First-principles data

* 5-atom Mo cluster on TiN(111) capped by 1 ML F occupying the N sites of the following layer, best structure from the search, no reaction with the substrate: RPBE (remark: the same calculation in r2SCAN+rVV10 missed its lab check; a larger cell may hold a lower, longer shape; rests on an intact structure that is metastable against reacting with the surface; an idealized termination) ΔE for detaching one adatom to infinite separation on the surface 4.10 eV
* non-crystalline InGaZnO$_{4}$, O atom (bonded to 1 In and 3 Zn; 2.32 Å from the defect) at an O vacancy holding one H (charge -1; as H on metal; the missing O was bonded to 1 In and 3 Zn; nearest metals In at 1.4 Å, Zn at 2.2 Å, Zn at 2.4 Å, Zn at 3.0 Å and In at 3.2 Å): r2SCAN meta-GGA (remark: not checked against measurements; a learned potential made the glass; metals trap two of the electrons, and in HSE06 such forms are almost never as stable as charge +1; includes a lasting rearrangement of the glass; without the cell's charged background, about 0.2 eV higher per unit of positive charge; with the core hole its sign may differ) initial-state O 1s core-level shift (CLS) from the mean O binding energy in the defect-free film -0.75 eV, ΔE$_{B}$(O 1s, initial state) with respect to the same site in the defect-free cell -0.67 eV
* wurtzite AlN (P63mc), vacancy of Al, charge -2, spin 1/2, about Cs symmetry, nucleus: N with 3 Al at 1.87 to 1.88 Å, with the most spin: r²SCAN on HSE06 geometries e²Qq/h (¹⁴N) 4.92 MHz, Voronoi spin population of the atom 0.753 electrons
* wurtzite Zn$_{0.67}$Mg$_{0.33}$O doped with Hf (2.08% of cation sites), charge-compensated by cation vacancies (2.08% of cation sites), fully relaxed, single Zn$_{30}$Mg$_{16}$HfO$_{48}$ SQS, single domain: DFT-LDA (remark: the same calculation in r2SCAN+rVV10 missed its lab check) 33 component of the piezoelectric strain tensor d 30.5 pm/V, 31 component of the piezoelectric strain tensor d -12.1 pm/V, 15 component of the piezoelectric strain tensor d -10.1 pm/V, d33,f (clamped film, along c) 12.62 pm/V